DFT results

[vdW-DF-C09] Li2SrPbN2 (space group Fmmm) (remark: doubtful: the cell and its end members may not have kept one structure): energy of mixing from LiSrN and LiPbN in the P42/mmc structure = -20.71 meV/atom